Formula, Symmetry, Case, Theory, Remark, Al–O stretching force constant for the 6 nearest O neighbors [eV/Å²]
rutile SnO2, No. 136, "Al(Sn), zero net charge, N↑ − N↓ = 1", DFT (PBEsol), sensitive to a small gap between the defect's levels, 2.9